When the (10-10) surface of Ba2Pt3Zn6 (P-62m) (13.5 Å film) is calculated with r²SCAN+SOC (remark: doubtful: it includes the strain energy of another functional's geometry), the surface energy is 0.70 J/m².
When a trigonal ordered Sc0.5In0.5N(11-20) slab (P3m1) (3.6 Å film) is calculated with DFT-HSE06, the surface energy is 1.42 J/m².
We ran DFT (LDA) on a trigonal TiV3C2P2(11-20) slab (P3m1) (4.6 Å film) (remark: doubtful: it includes the strain energy of another functional's geometry) and found that its surface energy is 3.00 J/m².
We ran rev-vdW-DF2 on a rhombohedral Au6AgSn8(11-20) slab (R-3) (8.1 Å film) (remark: doubtful: it includes the strain energy of another functional's geometry) and found that its surface energy is 0.62 J/m².
When the (001) surface of Sr2SnS3 (C2/c) (11.9 Å film) is calculated with DFT-r2SCAN (remark: doubtful: it includes the strain energy of another functional's geometry), the surface energy is 0.46 J/m².
We ran DFT-r2SCAN on a trigonal Pd2NiSb6(10-10) slab (P-31m) (11.4 Å film) and found that its surface energy is 0.72 J/m².
When the (110) surface of BaZrF6 (Cmme) (9.5 Å film) is calculated with DFT-PBEsol, the surface energy is 0.32 J/m².
When a cubic ZrS2(001) slab (Fd-3m) (10.3 Å film) is calculated with DFT-HSE06, the surface energy is 0.51 J/m².
When a tetragonal VPt(101) slab (P4/mmm) (6.6 Å film) is calculated with DFT (LDA) (remark: doubtful: it includes the strain energy of another functional's geometry), the surface energy is 2.78 J/m².
We ran DFT-PBEsol on a tetragonal HfNi8(110) slab (I4/mmm) (10.7 Å film) and found that its surface energy is 2.60 J/m².
When a tetragonal Ti4CSb2(001) slab (I4/mmm) (14.0 Å film) is calculated with DFT-HSE06 (remark: doubtful: it includes the strain energy of another functional's geometry), the surface energy is 0.67 J/m².
We ran optPBE-vdW on a monoclinic RuCo2Ni2(100) slab (C2/m) (10.8 Å film) (remark: doubtful: it includes the strain energy of another functional's geometry) and found that its surface energy is 2.43 J/m².
When a monoclinic HfO2(001) slab (C2/m) (8.1 Å film) is calculated with WC (remark: doubtful: it includes the strain energy of another functional's geometry), the surface energy is 1.44 J/m².
When the (001) surface of Au4Si (C2221) (3.9 Å film) is calculated with HSE12s (remark: doubtful: it includes the strain energy of another functional's geometry), the surface energy is 1.10 J/m².
We ran MACE-MPA-0 (machine-learned potential) on a rhombohedral Ni2CuAl4(11-20) slab (R-3m) (6.1 Å film) and found that its surface energy is 1.41 J/m².
When an orthorhombic K2TiF5(100) slab (Immm) (4.0 Å film) is calculated with DFT-r2SCAN, the surface energy is 0.46 J/m².
When a monoclinic ordered Ta0.5Nb0.5W0.5Mo1.5(100) slab (P2_1/m) (13.5 Å film) is calculated with SevenNet-l3i5 (machine-learned potential), the surface energy is 2.38 J/m².
We ran DFT (LDA) on a rhombohedral BaAu3Si(11-20) slab (R3m) (13.5 Å film) (remark: doubtful: it includes the strain energy of another functional's geometry) and found that its surface energy is 1.22 J/m².
When a monoclinic ordered Cd0.2Hg0.2Zn0.6Te(010) slab (Cm) (8.8 Å film) is calculated with PBEsol+D3(BJ) (remark: doubtful: it includes the strain energy of another functional's geometry), the surface energy is 0.56 J/m².
When a monoclinic TaAs2(010) slab (C2/m) (5.1 Å film) is calculated with DFT-PBEsol, the surface energy is 1.94 J/m².
When an orthorhombic WMoIrAg(001) slab (Pmma) (9.8 Å film) is calculated with DFT-PBEsol, the surface energy is 3.03 J/m².
When the (110) surface of BaCaZn (P4/mmm) (10.9 Å film) is calculated with DFT (LDA), the surface energy is 0.74 J/m².
We ran DFT-HSE06 on a tetragonal NbV4W5(110) slab (P4/mmm) (6.5 Å film) (remark: doubtful: it includes the strain energy of another functional's geometry) and found that its surface energy is 3.30 J/m².
When an orthorhombic Cs2HgClBr3(100) slab (Immm) (5.4 Å film) is calculated with DFT-HSE06, the surface energy is 0.09 J/m².
When an orthorhombic La7Bi3N2(100) slab (Cmmm) (7.7 Å film) is calculated with BEEF-vdW (remark: doubtful: it includes the strain energy of another functional's geometry), the surface energy is 0.70 J/m².
We ran WC on a rhombohedral Ru4Ir(10-11) slab (R-3m) (9.2 Å film) (remark: doubtful: it includes the strain energy of another functional's geometry) and found that its surface energy is 3.35 J/m².
When an orthorhombic BaPdZn2(001) slab (Cmcm) (11.3 Å film) is calculated with DFT (LDA) (remark: doubtful: it includes the strain energy of another functional's geometry), the surface energy is 0.84 J/m².
When an orthorhombic CsO(110) slab (Cmce) (13.3 Å film) is calculated with DFT-HSE06, the surface energy is 0.19 J/m².
We ran PET-OMat-S (machine-learned potential) on a tetragonal K2NaScF6(100) slab (I4/m) (8.9 Å film) and found that its surface energy is 0.53 J/m².
We ran PET-OMAD-S (machine-learned potential) on a hexagonal Mg3YSc3(0001) slab (P6_3/m) (10.5 Å film) and found that its surface energy is 1.00 J/m².
We ran rev-vdW-DF2 on a hexagonal ScZrIn(10-10) slab (P6_3/mmc) (17.3 Å film) (remark: doubtful: it includes the strain energy of another functional's geometry) and found that its surface energy is 1.52 J/m².
When a hexagonal TaNiCu(11-20) slab (P-6m2) (10.3 Å film) is calculated with EAM (force field), the surface energy is 1.75 J/m².